Computed values

formula	space group	case	functional	result
(100) WTiO4 surface	#119	5.8 Å film	LDA	⟨d_NN⟩ 1.863 Å; slab thickness d between the centres of the outermost atoms 5.720 Å; closest atom–atom distance 1.765 Å
(010) WIrO4 surface	#65	13.4 Å film	PBEsol	⟨d_NN⟩ 1.956 Å; slab thickness d between the centres of the outermost atoms 12.53 Å; closest atom–atom distance 1.909 Å
(100) β-tin-type indium monoantimonide surface	#119	14.5 Å film	PBEsol	⟨d_NN⟩ 2.979 Å; slab thickness d between the centres of the outermost atoms 12.03 Å; closest atom–atom distance 2.943 Å
GeBrI	#156	freestanding sheet, 2 layers	rev-vdW-DF2	⟨d_NN⟩ 2.899 Å; thickness d from the bottommost to the topmost atom 9.972 Å; mean interlayer distance 6.593 Å
(111) antifluorite diiridium phosphide surface	-	9.7 Å film	PBE	⟨d_NN⟩ 2.395 Å; slab thickness d between the centres of the outermost atoms 7.862 Å; closest atom–atom distance 2.387 Å
(010) α-dicobalt silicide surface	-	5.6 Å film	PBE	⟨d_NN⟩ 2.311 Å; slab thickness d between the centres of the outermost atoms 3.885 Å; closest atom–atom distance 2.281 Å
CoFe	-	(110) film, about 10 Å thick, with Ga for the outermost Fe	PBE	⟨d_NN⟩ 2.415 Å; thickness d from the bottommost to the topmost atom 8.310 Å; d_NN between a substituted site and the rest of the film 2.474 Å
Mo2C	Pbcn	(010) surface, 9.0 Å film	PBEsol	⟨d_NN⟩ 2.065 Å; slab thickness d between the centres of the outermost atoms 7.601 Å; closest atom–atom distance 2.021 Å
SnBiSbTe4	-	freestanding sheet	PBEsol	⟨d_NN⟩ 2.998 Å; thickness d from the bottommost to the topmost atom 11.23 Å; lattice constant a 4.304 Å; unit-cell parameter b 7.460 Å; mean bond length at the Sn site for 3-fold coordination 2.941 Å
(110) MgHfN2 surface	#122	5.1 Å film	PBE	⟨d_NN⟩ 2.004 Å; slab thickness d between the centres of the outermost atoms 3.686 Å; closest atom–atom distance 1.928 Å
Ga3TeSe2	-	sheet	r2SCAN	⟨d_NN⟩ 2.471 Å; thickness d from the bottommost to the topmost atom 5.080 Å; lattice constant a 3.888 Å; unit-cell parameter b 22.77 Å; mean bond length at the Te site for 3-fold coordination 2.661 Å; mean bond length at the Se site for 3-fold coordination 2.481 Å
Ti2AlN	P63/mmc	(11-20) surface, 4.5 Å film	PBE	⟨d_NN⟩ 2.181 Å; slab thickness d between the centres of the outermost atoms 2.911 Å; closest atom–atom distance 1.936 Å
(0001) Sr3AlN3 surface	#176	5.3 Å film	PBEsol	⟨d_NN⟩ 2.149 Å; slab thickness d between the centres of the outermost atoms 2.724 Å; closest atom–atom distance 1.869 Å
MnFeNi2	Pmmm	(110) surface, 8.3 Å film	PBE	⟨d_NN⟩ 2.422 Å; slab thickness d between the centres of the outermost atoms 6.639 Å; closest atom–atom distance 2.392 Å
NaBiS2 (sodium bismuth disulfide)	#166	(11-20) slab, 8.1 Å film	PBE	⟨d_NN⟩ 2.635 Å; slab thickness d between the centres of the outermost atoms 6.088 Å; closest atom–atom distance 2.575 Å
Pb2TeSe	-	freestanding sheet	PBEsol	⟨d_NN⟩ 2.895 Å; thickness d from the bottommost to the topmost atom 3.517 Å; lattice constant a 6.275 Å; unit-cell parameter b 6.298 Å; mean bond length at the Se site for 5-fold coordination 3.072 Å; mean bond length at the Te site for 5-fold coordination 3.144 Å